DFT results

Compound  Space group  Case  Method  Remark  Result
GeSi₂As₃  #12  V_{Si}, site 4i at 0.26 0 0.71  r²SCAN+rVV10 with HSE06 band edges  further charges may be stable  zero phonon line (electron capture at charge 0) 0.72 eV; relaxation energy (electron capture at charge 0) 0.13 eV; mean phonon energy (electron capture at charge 0) 19 meV; lower bound on the Huang Rhys factor (electron capture at charge 0) 7.0; classical barrier to nonradiative capture (electron capture at charge 0) 0.65 eV; emission peak if radiative (electron capture at charge 0) 0.59 eV
monoclinic HfO₂  #14  (Sc_{Hf} + Liᵢ) complex  r2SCAN  some electrons of Sc_Hf–Li_i(-1) may be the host's own  binding energy (positive if they attract) (Sc_Hf(-1) + Li_i(0) → Sc_Hf–Li_i(-1)) 0.24 eV
SrCaSi  #62  Cr_{Ca}  r²SCAN with HSE06 band edges  -  transition level above valence band (+2/+1) 0.04 eV; transition level below conduction band (+2/+1) 0.81 eV; transition level above valence band (+1/0) 0.27 eV; transition level below conduction band (+1/0) 0.59 eV; transition level above valence band (0/-1) 0.46 eV; transition level below conduction band (0/-1) 0.39 eV
HfZrO4  Pc  Si on Hf's site next to Si on Hf's site, an ordered alloy  r2SCAN  -  binding energy (positive if they attract) (Si_Hf(0) + Si_Hf(+1) → Si_Hf–Si_Hf(+1)) 1.14 eV; binding energy (positive if they attract) (Si_Hf(0) + Si_Hf(0) → Si_Hf–Si_Hf(0)) 0.98 eV
LaSiP₃  #14  (102) slab, outermost layer 0.5 P (out of SiP), subsurface La, P, SiP₀.₅ (out of SiP) and P  r2SCAN  -  surface energy 0.8 J/m2
wurtzite-stannite Cu₂ZnGeS₄  #31  Mg_{Cu}, in the growth that favours it most  r²SCAN with HSE06 band edges  -  formation energy with Fermi level in mid gap 0.94 eV
beta-Ga2O3  C2/m  Hf on Ga's site next to Zn on Ga's site  PBE0  -  binding energy (positive if they attract) (Hf_Ga(+1) + Zn_Ga(0) → Hf_Ga–Zn_Ga(+1)) 0.16 eV; binding energy (positive if they attract) (Hf_Ga(+1) + Zn_Ga(-1) → Hf_Ga–Zn_Ga(0)) 0.56 eV
Ru₇IrO₁₆  #71  (010) slab, outermost layer 4 O, subsurface Ru₇IrO₈  r2SCAN  -  surface energy 1.3 J/m2